Compound  Symmetry  Case  Theory  Remark  Result  measured
TiCl2  R3m  2D sheet, 3 ML  r2SCAN+D3(BJ)  -  conduction-band effective mass 1.41 m₀  -
RuNiCu  Imm2  (010) face, 7.2 Å thick film  DFT (PBEsol)  -  specific surface energy 2.43 J m⁻²  -
MoSi7C8  I-4m2  -  r2SCAN meta-GGA  -  average DOS within approximately ±0.4 eV of the Fermi level 0.072 states/eV per atom; spin polarization near the Fermi level 52.75 %; max. atomic spin moment ms 1.106 μB  -
W3MoN4  Pmn2_1  (110) face, 8.1 Å thick film  r2SCAN meta-GGA  -  calculated band gap 0.00 eV  -
Cr6AlP  Pm-3  -  r2SCAN+rVV10  -  average DOS within approximately ±0.4 eV of the Fermi level 0.645 states/eV per atom  -
Ca8Rh  Fm-3m  -  PET-OMat-S (machine-learned potential)  -  polycrystalline P-wave velocity 3.834 km/s; aggregate shear-wave velocity VS 2.054 km/s; Debye temperature from elastic constants 202.1 K  -
SrFe2P4  I4/mmm  -  r2SCAN meta-GGA  -  average DOS within approximately ±0.4 eV of the Fermi level 0.529 states/eV per atom  -
full-Heusler Co2MnGa  -  titanium dopant on a gallium site (TiGa), 1 out of 8  PBEsol+DMFT  -  highest long-lived on-site d-electron moment in the paramagnetic (PM) phase 3.394 μB; largest instantaneous d-shell moment m_inst 3.581 μB  -
HfZr2NbZn8  Cm  neutral zinc vacancy (VZn) (site 3 of 4), supercell of 36 atoms  r2SCAN+SOC  -  average DOS within approximately ±0.4 eV of the Fermi level 0.892 states/eV per atom  -
Ga3AlAs2Sb2  Pm  In substituting for Ga (site 3 of 3), 1 in 12  DFT-LDA  doubtful: it includes the strain energy of another functional's geometry  ΔE_sub 0.44 eV  -
FeCoPtNi5  P4/mmm  lead dopant on a platinum site (PbPt), 1 out of 4  r2SCAN meta-GGA  -  ΔE_sub 1.59 eV  -
Sc3AgIn2  P4/mmm  (110) face, 4.7 Å thick film  DFT-LDA  -  workfunction 3.45 eV  -
KAuI4  P2_1/c  (001) face, 20.3 Å thick film  r2SCAN meta-GGA  -  specific surface energy 0.11 J m⁻²  -
Sr3Ga2As4  C2/c  -  HSE06 hybrid DFT  -  a-axis lattice constant 13.57 angstrom; lattice constant b 10.52 angstrom; lattice parameter c 6.828 angstrom; mass per unit volume 4.783 g/cc; average distance from each atom to its closest neighbor 2.685 angstrom; conventional unit-cell parameter β 90.21 °  density = 4.847 g/cm³ (single crystal, 200 K, calculated from X-ray cell)
AuSn3Sb  P1  neutral interstitial oxygen atom (O_i), supercell of 30 atoms  MS-PBEl  -  average DOS within approximately ±0.4 eV of the Fermi level 0.421 states/eV per atom  -
ZrIBr2  Amm2  tellurium dopant on a bromine site (TeBr) (site 1 of 3), 1 out of 16  HSE06+D3(BJ)  -  calculated energy gap between occupied and unoccupied states 0.000 eV  -